DFT results

## LiZn4N3 (lithium zinc nitride) (space group No. 166)
DFT (r2SCAN) results
density: 5.78 g/cm³
cohesive energy: 2.84 eV/atom

## Hg2Nb2O7 (mercury niobium oxide) (space group No. 46)
DFT (r2SCAN) results
density: 8.02 g/cm³
energy above competing phases: -13 meV/atom
cohesive energy: 5.07 eV/atom

## Ca2CuPBr2 (space group No. 194)
r²SCAN+rVV10 results
density: 3.77 g/cm³
energy above competing phases: 20 meV/atom
cohesive energy: 4.14 eV/atom

## CdZrO3 (cadmium zirconium oxide) (space group No. 62)
r²SCAN+rVV10 results
density: 6.67 g/cm³
energy above competing phases: 43 meV/atom
cohesive energy: 5.93 eV/atom